the reaction Rh(chd)* → Rh(cyclo[CH2CHCHCHCHCH])* + H* on Rh(100) (chd: 1,3-cyclohexadiene) was studied in rev-vdW-DF2, where its stretched C-H bond length in the TS geometry (bond breaking) equals 1.45 Å, its imaginary frequency of the transition state (magnitude, rigid slab) equals 493 cm^-1, its Bader charge on the adsorbate in the transition state (net) equals 0.12 e and its zero-point energy contribution to the forward activation barrier equals -0.11 eV.

Within rev-vdW-DF2, the reaction Ir(EtCp)(chd)* → Ir(cyclo[CH2CHCHCHCHCH])(EtCp)* + H* on Ir(100) (chd: 1,3-cyclohexadiene) is found to have a stretched C-H bond length in the TS geometry (bond breaking) of 1.45 Å, an imaginary frequency of the transition state (magnitude, rigid slab) of 759 cm^-1, a Bader charge on the adsorbate in the transition state (net) of 0.24 e and a zero-point energy contribution to the forward activation barrier of -0.14 eV.